* KCr2Te4 (Pmmn): r2SCAN+rVV10 calculated Eg 0.0 eV
* tetragonal V3O (P42/mnm): r2SCAN calculated Eg 0.0 eV
* HgBeO2 (I-42d): DD-r2SCANH with spin-orbit coupling calculated Eg 1.6 eV
* orthorhombic Sc6Ba4O13 (Iba2): HSE06 calculated Eg 4.9 eV
* chalcopyrite BeCN2: DD-r2SCANH calculated Eg 6.0 eV
* tetragonal AlInMgTe4 (I-4): HSE06 calculated Eg 2.2 eV
* monoclinic ScTlSiSeS3 (P21): HSE06 calculated Eg 2.9 eV
* triclinic MgCu5Ba6Li5Ge4Si2S24 (P1): r2SCAN calculated Eg 1.9 eV